First-principles data

Formula; Space group; Theory; d ln M/d ln V; Bulk modulus [GPa]
Sc-Hf-Co-Cu compound ScHfCoCu; F-43m; r2SCAN; 1.82; 121
NbMn3Pt12; P4/mmm; r2SCAN; 0.43; 235
yttrium sulfide (Y5S4); R-3m; r2SCAN; 0.92; 84.2
scandium tin antimonide (Sc8SnSb5); I-4; r2SCAN; 0.33; 75.7
Mn-Ag-Au compound MnAgAu; I4mm; r2SCAN; 0.28; 112
Y2Zn3; Cmcm; r2SCAN; -0.44; 66.8
niobium iron silicide (Nb4FeSi3); I4/mcm; r2SCAN; 0.95; 195
Mn-Ni-Al compound MnNi6Al5; Cmmm; r2SCAN; 0.48; 172
rhodium bismuth sulfide (Rh3Bi2S2); R-3m; r2SCAN; 5.95; 102
rubidium silver fluoride (Rb4Ag3F10); I4/mmm; r2SCAN; 1.36; 53.9
V-Ga-Al compound V6GaAl5; Immm; r2SCAN; 3.28; 110
Ni6InAs; P4/mmm; r2SCAN; 5.71; 190